Bi$_{2}$Sr$_{2}$Se$_{5}$ [Pnma, orthorhombic] was studied in HSE06, where its theoretical smallest direct gap equals 1.44 eV. HfGeS$_{3}$ [Pnma, orthorhombic] was studied in HSE06+D3, where its total magnetic moment per atom equals 0.00 μB/atom. Tb$_{16}$LiP$_{15}$ [Im$\bar{3}$m, cubic] was studied in PBEsol, where its crystal density equals 6.98 g/cm³, its energy above the convex hull of competing phases equals 24 meV per atom and its electronic DOS g(E$_{F}$) equals 0.21 per eV per atom. Within r2SCAN, a dilute Rh impurity in Hf$_{6}$CN$_{5}$ [C2/m, monoclinic] is found to have a dilute heat of solution of Rh of 1.45 eV, an enthalpy of dissolution per Rh atom at saturation of 1.97 eV and a ΔV per Rh atom of 3.4 Å³. Within r2SCANh, Ba$_{3}$Fe$_{3}$Ge$_{2}$NbO$_{14}$ [P321, trigonal] is found to have a theoretical smallest direct gap of 3.71 eV, a theoretical fundamental gap including spin–orbit effects of 3.49 eV, a crystal density of 5.07 g/cm³ and an energy above the convex hull of competing phases of 2 meV per atom. SnCu$_{2}$La$_{2}$(211) [P4/mbm, tetragonal] was studied in r2SCAN, where its WF equals 3.25 eV. BeCu$_{4}$Ho [P$\bar{6}$m2, hexagonal] was studied in r2SCAN (remark: 4f moments left out), where its total magnetic moment per atom equals 0.00 μB/atom. Pd$_{5}$Ca$_{6}$ [C2/m, monoclinic] was studied in r2SCAN, where its total magnetic moment per atom equals 0.00 μB/atom. Within r2SCAN, Al$_{4}$FeY [Pmma, orthorhombic] is found to have a B$_{0}$ of 93 GPa. Within r2SCAN, CdHg$_{4}$Se$_{4}$S(152) [Imm2, orthorhombic] is found to have a specific surface energy of 0.24 J m-2. VCdNaO$_{4}$ [Cmcm, orthorhombic] was studied in r2SCAN, where its crystal density equals 4.44 g/cm³, its energy above the convex hull of competing phases equals -35 meV per atom and its cohesive energy per atom equals 4.80 eV atom⁻¹. SnZnCu$_{2}$TeSe$_{3}$ [Cm, monoclinic] was studied in r2SCAN, where its crystal density equals 5.74 g/cm³, its energy above the convex hull of competing phases equals 28 meV per atom and its cohesive energy per atom equals 3.20 eV atom⁻¹. Within HSE06, Mo$_{7}$IrSe$_{16}$ [P1, triclinic] is found to have a theoretical band gap of 0.81 eV. Within r2SCAN+rVV10, SnHgNa$_{2}$S$_{4}$ [I$\bar{4}$, tetragonal] (remark: with most of the surface rearranged) is found to have an A({001})/A$_{total}$ from the Wulff construction of 6.6 %. Within r2SCAN, the (130) surface of RbRuS2 [C2/c] is found to have a specific surface energy of 0.23 J m-2. Within r2SCAN+rVV10, InMg$_{3}$La$_{4}$ [R$\bar{3}$m, rhombohedral] is found to have a crystal density of 5.01 g/cm³, an energy above the convex hull of competing phases of 19 meV per atom, a cohesive energy per atom of 3.38 eV atom⁻¹ and an electronic DOS g(E$_{F}$) of 1.11 per eV per atom.